Computed values

Calculations on monoclinic Ba2Pt2Au2BiAsSb2 (#6) with MACE-MPA-0 (machine-learned potential) yield a formation energy from the elements of -0.70 eV atom⁻¹.